[DFT-HSE06] H atom in an interstitial position near the boundary between monoclinic ZrO2(001) and amorphous SiO2, z = 1.5 Å into a-SiO2 (z = 0 at interface 1), nearest bonded atoms 1 O at q = +1 and 1 Si at q = -1 (remark: one site in one model; includes a wider rearrangement of the stack; not converged with the cell's size; its depth differs with its charge; this method missed its lab check): +1/-1 transition energy with respect to the valence-band top of monoclinic ZrO2 = 4.33 eV, (+1/-1) charge-state transition energy measured downward from the bottom of the monoclinic ZrO2 conduction band = 0.88 eV, Fermi level above the amorphous SiO2 VBM at which charge states +1 and -1 have equal formation energy = 4.87 eV, (+1/-1) charge transition level below the CBM of amorphous SiO2 = 2.60 eV